DFT results

Calculations on gallium(III) antimonide (space group No. 216) (one-dimensional strain normal to (111), laterally clamped) with RPBE (remark: not checked against measurements) yield a theoretical strength in uniaxial strain, taken at the first true-stress peak of 7.02 GPa and an engineering tensile strain at peak stress of 15 %.

Calculations on nickel monosilicide (space group No. 62) (MnP prototype, b < a < c setting, uniaxial deformation normal to the (010) plane, in-plane lattice fixed) with PBEsol (remark: not checked against measurements; not well converged with the k-mesh, so an early peak may not be real; in r2SCAN an instability sets in before the peak) yield a theoretical strength in uniaxial strain, taken at the first true-stress peak of 36.6 GPa and an engineering tensile strain at peak stress of 31.5 %.

With r2SCAN, we obtain for germanium monotelluride (space group No. 160) (polar rhombohedral structure, in uniaxial strain normal to (11-20), lateral lattice held) (remark: not checked against measurements; in r2SCAN an instability sets in before the peak) a theoretical strength in uniaxial strain, taken at the first true-stress peak of 9.06 GPa, an engineering tensile strain at peak stress of 24 % and an ideal strength normalized by the longitudinal modulus of 0.098.